First-principles data

MnHfSr$_{2}$O$_{6}$ [No. 123], pressure: 5 GPa by SevenNet-l3i5 (machine-learned potential) (remark: not the ground state) → atomic volume 12.7 Å³ per atom
InGaNSb [Pmc21] by LDA → atomic volume 20.7 Å³ per atom
ZnMgO$_{2}$ [No. 156] by LDA → atomic volume 11.5 Å³ per atom
TaAs [F-43m] by GGA-PBE → atomic volume 24.5 Å³ per atom
GaInCd$_{3}$O$_{6}$ [No. 160] by SevenNet-l3i5 (machine-learned potential) → atomic volume 14.9 Å³ per atom
Mo$_{2}$C [No. 60], ε_[100] = -1.5%, uniaxial by GGA-PBE → atomic volume 12.4 Å³ per atom
Mn$_{4}$TaSc [No. 187], +1.6% biaxial strain parallel to (0001) by PET-OMat-S (machine-learned potential) → atomic volume 13.6 Å³ per atom
HfW2Mo3N6 [P-3m1], at 6 GPa by GGA-PBEsol → atomic volume 10.0 Å³ per atom